Simulation summary

1. Sr₂GaGeN (space group P2₁/m), magnesium dopant on a gallium site, optimal growth conditions for forming the defect: r2SCAN with HSE06 band edges (remark: further charges may be stable) E_form (EF at midgap) 0.72 eV